Computed values

crystal & system & theory & remark & Φ_bare [eV] \\
\hline
bare Al(111) surface & ordered monolayer of the phosphonic acid C10H6F17O3P (R-PO(OH)2 → RPO3* + H2, R = 1H,1H,2H,2H-perfluorodecyl), surface density 3.63 molecules per nm², 1 in each cell & r²SCAN+rVV10 on rev-vdW-DF2 geometries & not checked against measurements & 4.17 \\
bare Pt(111) & ordered monolayer of the thiol C2H6S (R-SH → RS* + ½ H2, R = ethyl), 5 molecules per nm², 1 per cell & optB88-vdW on rev-vdW-DF2 geometries & not checked against measurements; noisy by about 0.05 eV & 6.01 \\